When FeSi-type ruthenium monosilicide is calculated with vdW-DF-C09, the volume per atom is 13 Å³ per atom.